First-principles data

clean Nb(110) surface after uptake of 26.1 H atoms/nm², in-plane supercell area: 0.92 nm2; r²SCAN+rVV10; mean net atomic charge (Bader) of added H with 3 Nb neighbours -0.58 e; mean length of the H-Nb bonds formed by added H with Nb coordination number 3 2.028 angstrom
I-covered Ge(100) at 3.1 I atoms/nm², starting from the clean p(2×2) buckled-dimer surface, in-plane supercell area: 1.28 nm2; r²SCAN+rVV10; mean net atomic charge (Bader) of added I with 1 Ge neighbours -0.32 e; mean length of the I-Ge bonds formed by added I with Ge coordination number 1 2.538 angstrom
HCl/Cu2O(111) (14.5 molecules nm⁻² adsorbed on the clean surface), in-plane supercell area: 1.24 nm2; r²SCAN+rVV10 (remark: a rebuilt layer, which a real surface needn't reach); mean net atomic charge (Bader) of added H with 1 O neighbours 0.64 e; mean length of the H-O bonds formed by added H with O coordination number 1 0.993 angstrom
initially bare Ru(10-10), after adsorbing 6.5 S per nm², 0.92 nm² cell; r²SCAN+rVV10 (remark: r2SCAN+rVV10's magnetism here may be an artefact); mean net atomic charge (Bader) of added S with 3 Ru neighbours -0.45 e; mean length of the S-Ru bonds formed by added S with Ru coordination number 3 2.313 angstrom
clean Co(0001) surface after uptake of 14.3 Cl atoms/nm², in-plane supercell area: 0.63 nm2; r²SCAN+rVV10 (remark: a rebuilt layer, which a real surface needn't reach); mean net atomic charge (Bader) of added Cl with 3 Co neighbours -0.50 e; mean length of the Cl-Co bonds formed by added Cl with Co coordination number 3 2.345 angstrom
initially bare InP(110), after adsorbing 16.3 Br per nm², 1.47 nm² cell; r²SCAN+rVV10 (remark: a lower structure may exist; a rebuilt layer, which a real surface needn't reach); mean net atomic charge (Bader) of added Br with 2 In neighbours -0.52 e; mean length of the Br-In bonds formed by added Br with In coordination number 2 2.706 angstrom
β-Si3N4(0001) with 6.0 OH and 6.0 NH per nm², after adsorbing 2.7 HF per nm², in-plane supercell area: 1.50 nm2; r²SCAN+rVV10 (remark: a rebuilt layer, which a real surface needn't reach; the starting surface has a lower form); mean net atomic charge (Bader) of added H with 1 N neighbours 0.39 e; mean length of the H-N bonds formed by added H with N coordination number 1 1.013 angstrom
initially bare α-Al2O3(1-102), after adsorbing 8.2 HF per nm², 1.22 nm² cell; r²SCAN+rVV10; mean net atomic charge (Bader) of added H with 1 O neighbours 0.66 e; mean length of the H-O bonds formed by added H with O coordination number 1 0.984 angstrom
O-substituted NbN(100) (2.6 N per nm² replaced, starting from the bare surface), in-plane supercell area: 0.78 nm2; r²SCAN+rVV10 (remark: a rebuilt layer, which a real surface needn't reach); mean net atomic charge (Bader) of added O with 1 Nb neighbours -0.95 e; mean length of the O-Nb bonds formed by added O with Nb coordination number 1 1.714 angstrom
initially clean GaN(10-10) with 1.0 nm⁻² of N replaced, each by 3 Br, in-plane supercell area: 0.99 nm2; r²SCAN+rVV10; mean net atomic charge (Bader) of added Br with 1 Ga neighbours -0.54 e; mean length of the Br-Ga bonds formed by added Br with Ga coordination number 1 2.301 angstrom
HF/SnO2(110) (rutile, 2.3 molecules nm⁻² adsorbed on the clean surface), in-plane supercell area: 1.29 nm2; r²SCAN+rVV10 (remark: sensitive to the slab's thickness); mean net atomic charge (Bader) of added H with 1 O neighbours 0.65 e; mean length of the H-O bonds formed by added H with O coordination number 1 0.981 angstrom